Computed values

Crystal  Symmetry  Case  Method  Result
Cd2HgMgS4  R3m  -  PBEsol  E_f -0.7 eV atom⁻¹
CuGa3As2Te2  P-4m2  -0.5% biaxial strain in the (110) plane  GW (G₀W₀@r²SCAN)  theoretical energy gap 0.7 eV